Calculated properties

formula & symmetry & case & theory & remark & result \\
\hline
tetragonal BaCuBi & I4$_1$md & (110) surface, 6.6 Å thin film & r2SCAN & - & VBM depth below vacuum 3.5 eV \\
hexagonal LaRh$_2$Zn$_3$ & P6/mmm & platinum-on-rhodium substitution (PtRh), site fraction 1/12 & HISS & - & density of states within about 0.4 eV of the Fermi energy 0.368 states/eV per atom \\
Hf2Zr7 & P-62m & - & r2SCAN & - & cell volume per atom 23 Å³/atom \\
NaTl2CrCl6 & P-3m1 & (11-20) surface, 13.8 Å film & r2SCAN & - & VBM depth below vacuum 6.9 eV \\
CdHg3As8 & C222 & - & PBEsol & - & enthalpy of mixing ΔH$_{mix}$ from the I4122 end members CdAs$_2$ and HgAs$_2$ 3.148 meV/atom \\
tetragonal MnFe$_2$Co$_3$ & P4/mmm & - & MACE-MPA-0 (machine-learned potential) & - & lowest ω$_{opt}$(Γ) (< 0 if imaginary) 142.4 cm⁻¹ \\
Ba4PtPdBr2 & P2/m & neutral Pd-on-Br antisite (site 2 of 2), 32-atom cell, from the pure elements & PET-OMAD-S (machine-learned potential) & - & formation energy 3.1 eV \\
Hg3Zn3Se2Te4 & Cm & neutral Se-on-Te antisite (next to 3 Hg and 1 Zn), 36-atom cell & B3LYP & - & theoretical largest E$_g$ near the Fermi energy 0.965 eV; theoretical HOMO-LUMO energy gap ΔE$_{HL}$ 0.965 eV \\
NiAl & P-3m1 & In substituting for Al (next to 9 Al and 3 Ni), 1 in 27 & r2SCAN & doubtful & substitution energy E$_{sub}$ 0.6 eV \\
orthorhombic Sr$_2$Au$_4$AgGa$_3$ & C222 & tin-on-gallium substitution (SnGa) (4-fold site), site fraction 1/9 & PBEsol & - & density of states within about 0.4 eV of the Fermi energy 0.422 states/eV per atom \\
monoclinic Ti$_2$Ta$_3$Si$_4$ & P2$_1$/c & - & HSE06 & - & cell volume per atom 15 Å³/atom \\
orthorhombic HfPt$_3$Pd$_4$ & Immm & (010) surface, 6.0 Å thin film & rev-vdW-DF2 & - & density of states within about 0.2 eV of the Fermi energy 1.053 states/eV per atom \\
monoclinic Rh$_3$IrGe$_4$ & Pm & neutral germanium monovacancy (VGe) (site 4 of 4), simulation box of 32 atoms & r2SCAN & - & mean radial shift ⟨Δr⟩ of the defect's first neighbours (negative if inward) 0.011 Å; maximum atomic displacement in the host lattice 0.108 Å \\
monoclinic Ti$_2$NbPd$_8$ & C2/m & (001) surface, 18.0 Å thin film & PBEsol & - & workfunction 4.1 eV \\
triclinic TlSnCl$_3$ & P-1 & neutral krypton interstitial defect (Kr$_\text{i}$), 30-atom simulation cell, with respect to the elemental phases & r2SCAN+SOC & doubtful: it includes the strain energy of another functional's geometry & formation energy 1.1 eV \\
tetragonal MgAgCu & P4/nmm & - & r2SCAN & - & E$_f$ -0.1 eV per atom \\
tetragonal Cd$_2$SSe & P-4m2 & bromine-on-selenium substitution (BrSe), site fraction 1/8 & HSE06 & doubtful: it includes the strain energy of another functional's geometry & substitution energy E$_{sub}$ 0.9 eV \\
orthorhombic Cu$_2$SnSSe$_2$ & Cmc2$_1$ & (110) surface, 5.9 Å thin film & HISS & - & E$_{vac}$ − E$_{CBM}$ 4.5 eV \\
tetragonal NaPoSe$_2$ & I4$_1$/amd & (101) surface, 10.7 Å thin film & HSE06 & - & theoretical energy gap 0.0 eV \\
monoclinic CoAg$_2$CuSn$_4$ & P2/m & neutral cobalt on the silver site (CoAg) (next to 2 Co and 6 Sn), simulation box of 32 atoms & r2SCAN & - & density of states within about 0.4 eV of the Fermi energy 0.503 states/eV per atom \\
MgRhZn & - & (001) surface slab, roughly 14 angstroms thick, using the ordered phase's crystallographic axes & HSE06 & - & theoretical energy gap 0.0 eV \\
rhombohedral FrKCl$_2$ & R-3m & neutral potassium interstitial (K$_\text{i}$), 28-atom simulation cell, with respect to the elemental phases & LDA & doubtful: it includes the strain energy of another functional's geometry & formation energy 1.1 eV \\
tetragonal Mg$_3$La$_4$Ge & P4/mmm & - & r2SCAN & - & density of states within about 0.4 eV of the Fermi energy 0.887 states/eV per atom \\
V8Mo & I4/mmm & - & HISS & - & density of states within about 0.2 eV of the Fermi energy 1.079 states/eV per atom \\
monoclinic WReS$_3$Se & Cm & 2D sheet, 3-layer slab & rVV10 & - & density of states within about 0.2 eV of the Fermi energy 0.491 states/eV per atom \\
TiNbSi4 & C2/m & (110) surface, 10.2 Å film & HSEsol & - & density of states within about 0.2 eV of the Fermi energy 0.284 states/eV per atom \\
hexagonal Ca$_2$Pd$_6$As$_3$ & P-62m & (10-10) surface, 18.9 Å thin film & r2SCAN+SOC & - & workfunction 3.7 eV \\
Au$_2$Zn$_2$Al & - & (010) surface slab, roughly 14 angstroms thick, using the ordered phase's crystallographic axes, outermost gold atoms replaced by nickel & HSE06 & doubtful: the cells may differ in a second way, such as a distortion that only some of them made, so their differences needn't come from the stated change & workfunction 4.4 eV \\
orthorhombic TiNbCo$_2$Pt$_2$Al$_2$ & C222 & - & PBEsol & - & enthalpy of mixing ΔH$_{mix}$ from the I-4m2 end members TiCoPtAl and NbCoPtAl 12.07 meV/atom; Poisson's ratio ν$_H$ in the Hill approximation 0.372; longitudinal acoustic velocity (polycrystalline average) 5.141 km s⁻¹; v$_t$ (polycrystal) 2.318 km s⁻¹; Debye temperature Θ$_D$ from the average sound velocity 324.4 K \\
cotunnite HfO2 & Pnma & Gd substituting for Hf, 6.25% Gd & PBE0 & - & theoretical HOMO-LUMO energy gap ΔE$_{HL}$ 0.000 eV \\
orthorhombic TiIr$_2$Al$_8$ & Immm & lead-on-aluminum substitution (PbAl) (next to 7 Al, 3 Ir and 1 Ti), with 4.17% lead & BEEF-vdW & doubtful: the average over energy may be far from the value at the Fermi level itself, and can even change the other way & density of states within about 0.4 eV of the Fermi energy 0.308 states/eV per atom \\
tetragonal SrInAlS$_4$ & P4/nbm & - & PET-OMat-S (machine-learned potential) & - & elastic constant C$_{44}$ 13.01 GPa; Poisson's ratio ν$_H$ in the Hill approximation 0.274; longitudinal acoustic velocity (polycrystalline average) 4.080 km s⁻¹; v$_t$ (polycrystal) 2.276 km s⁻¹; Debye temperature Θ$_D$ from the average sound velocity 254.2 K \\